crystal & space group & functional & remark & ΔH$_{f}$ [eV atom⁻¹] \\
\hline
BaMgPdAl & R3m & mBEEF & doubtful: it includes the strain energy of another functional's geometry & -0.49 \\